With r2SCAN, we obtain for a neutral Te vacancy (site 3 of 3) in Pb4Cd2Se3Te3 in Cm (36-atom cell) a mean outward shift of the defect site's first shell of neighbours of -0.131 Å and a largest shift of a host atom of 0.443 Å. With PBEsol, we obtain for neutral V_In (next to 3 Gd and 6 Mg) in MgGdIn in P-62m (27-atom cell) a mean outward shift of the defect site's first shell of neighbours of -0.087 Å and a largest shift of a host atom of 0.126 Å. Calculations on a neutral Mo vacancy (next to 5 Se and 1 Te) in Ta2Mo2Se7Te in Pm (24-atom cell) with r²SCAN+D3(BJ) yield a mean outward shift of the defect site's first shell of neighbours of 0.096 Å and a largest shift of a host atom of 0.594 Å. With r2SCAN, we obtain for neutral V_S (site 1 of 2) in La6As2SeS3 in C2/m (36-atom cell) a mean outward shift of the defect site's first shell of neighbours of 0.058 Å and a largest shift of a host atom of 0.072 Å. Calculations on neutral vanadium on the Co site (next to 8 Si) in VCo3Si5 in I-4m2 (36-atom cell) with r2SCAN yield a mean outward shift of the defect site's first shell of neighbours of 0.125 Å and a largest shift of a host atom of 0.289 Å. Calculations on neutral V_S (site 1 of 2) in SnSSe in R3m (24-atom cell) with r2SCAN yield a mean outward shift of the defect site's first shell of neighbours of 0.071 Å and a largest shift of a host atom of 0.575 Å. With PBEsol, we obtain for neutral antisite Tb on the Ru sublattice in Ga3RuTb in No. 221 (30-atom simulation cell) a mean outward shift of the defect site's first shell of neighbours of 0.134 Å and a largest shift of a host atom of 0.141 Å. With r²SCAN+D3(BJ), we obtain for neutral V_Cd (4-fold site) in Cd2Sn3ZnO6 in Cm (24-atom cell) a mean outward shift of the defect site's first shell of neighbours of 0.236 Å and a largest shift of a host atom of 0.648 Å. Calculations on neutral V_O (4-fold site) in BaPbHf2O6 in Amm2 (40-atom cell) with r2SCAN (remark: doubtful: a label or description may not fit the structure that was computed) yield a mean outward shift of the defect site's first shell of neighbours of 0.125 Å. Calculations on a neutral N vacancy (next to 4 Ga) in InGaN2 in P-4m2 (32-atom cell) with r2SCAN yield a mean outward shift of the defect site's first shell of neighbours of 0.015 Å and a largest shift of a host atom of 0.026 Å. Calculations on neutral Vac_Pt (site 1 of 4) in V2Pt9Au in P4/mmm (24-atom cell) with PBEsol yield a mean outward shift of the defect site's first shell of neighbours of -0.008 Å and a largest shift of a host atom of 0.035 Å. Calculations on neutral Cu_Rh (8-fold site) in Rh3CuAl2 in P4/mmm (24-atom cell) with r2SCAN yield a mean outward shift of the defect site's first shell of neighbours of -0.011 Å and a largest shift of a host atom of 0.066 Å. Calculations on neutral Ni_Si in VNi6Si in P4/mmm (32-atom cell) with r2SCAN yield a mean outward shift of the defect site's first shell of neighbours of 0.018 Å and a largest shift of a host atom of 0.032 Å. Calculations on neutral V_As (8-fold site) in NaBe4As3 in R-3m (32-atom cell) with r2SCAN yield a mean outward shift of the defect site's first shell of neighbours of -0.447 Å and a largest shift of a host atom of 1.819 Å. With r2SCAN, we obtain for neutral V_Au (site 1 of 2) in ZrAu3 in Pmmn (32-atom cell) a mean outward shift of the defect site's first shell of neighbours of -0.062 Å and a largest shift of a host atom of 0.103 Å. Calculations on neutral Vac_V (site 2 of 2) in V2WTa2C5 in R3m (40-atom cell) with r2SCAN yield a mean outward shift of the defect site's first shell of neighbours of 0.050 Å and a largest shift of a host atom of 0.120 Å. With r2SCAN, we obtain for neutral Mo_Nb (site 3 of 3) in Nb3Mo4 in R3m (28-atom cell) a mean outward shift of the defect site's first shell of neighbours of -0.023 Å and a largest shift of a host atom of 0.026 Å. With r2SCAN, we obtain for neutral Mg_Ga in MgNbOsGa in F-43m (32-atom cell) a mean outward shift of the defect site's first shell of neighbours of 0.017 Å and a largest shift of a host atom of 0.022 Å. Calculations on a neutral Te vacancy (site 2 of 7) in Cd3Zn4Te7 in P1 (42-atom cell) with r2SCAN yield a mean outward shift of the defect site's first shell of neighbours of -0.132 Å and a largest shift of a host atom of 0.963 Å. With PBEsol, we obtain for neutral Co_Cu (site 3 of 3) in CoCu7 in I4/mmm (32-atom cell) (remark: doubtful) a mean outward shift of the defect site's first shell of neighbours of -0.011 Å and a largest shift of a host atom of 0.074 Å. With r2SCAN, we obtain for neutral Pt_Ge in YPt2Ge in P63/mmc (32-atom cell) a mean outward shift of the defect site's first shell of neighbours of 0.078 Å and a largest shift of a host atom of 0.099 Å. With r2SCAN, we obtain for a neutral Sc-on-Ni antisite in MgScNi4 in F-43m (24-atom cell) a mean outward shift of the defect site's first shell of neighbours of 0.035 Å and a largest shift of a host atom of 0.141 Å. With r2SCAN, we obtain for neutral V_Cr in Cr3GaHfSe8 in R3m (26-atom cell) a mean outward shift of the defect site's first shell of neighbours of 0.030 Å and a largest shift of a host atom of 0.234 Å. With r2SCAN, we obtain for a neutral Sn vacancy in PbCdSn2Se4 in Pmmm (32-atom cell) a mean outward shift of the defect site's first shell of neighbours of 0.075 Å and a largest shift of a host atom of 0.115 Å. With r2SCAN, we obtain for neutral V_I (1-fold site) in H2Pb3O3I2 in P-1 (40-atom cell) a mean outward shift of the defect site's first shell of neighbours of -0.641 Å and a largest shift of a host atom of 0.644 Å. With r2SCAN, we obtain for a neutral Ti vacancy (next to 5 Nb and 5 Ti) in Ti3Nb2 in I4/mmm (25-atom cell) a mean outward shift of the defect site's first shell of neighbours of -0.183 Å and a largest shift of a host atom of 0.372 Å. Calculations on neutral Mo_Al in WMo2Al in P42/mmc (32-atom cell) with r2SCAN yield a mean outward shift of the defect site's first shell of neighbours of 0.015 Å and a largest shift of a host atom of 0.023 Å. With r2SCAN, we obtain for neutral V_Cd (site 2 of 3) in Cd3Zn5S4Se4 in P3m1 (48-atom cell) a mean outward shift of the defect site's first shell of neighbours of -0.265 Å and a largest shift of a host atom of 0.329 Å. With r2SCAN, we obtain for neutral V_Ga (site 2 of 5) in Sc3ZrGa12 in P4/mmm (32-atom cell) a mean outward shift of the defect site's first shell of neighbours of -0.069 Å and a largest shift of a host atom of 0.147 Å. With r2SCAN, we obtain for neutral V_W in W2Mo2Ir3Pt in Pmm2 (32-atom cell) a mean outward shift of the defect site's first shell of neighbours of -0.027 Å and a largest shift of a host atom of 0.109 Å. Calculations on neutral vanadium on the In site (site 1 of 2) in ZnIn2VO6 in P1 (30-atom cell) with r2SCAN yield a mean outward shift of the defect site's first shell of neighbours of -0.129 Å and a largest shift of a host atom of 0.185 Å. With r2SCAN, we obtain for neutral V_In (next to 12 Ag) in Ag10In3SnSb2 in Pm (32-atom cell) (remark: doubtful: a label or description may not fit the structure that was computed) a mean outward shift of the defect site's first shell of neighbours of -0.254 Å.